rutile-type O2Zr was studied in PBE, where its total energy relative to the CaF₂-type structure equals -22.06 meV per atom.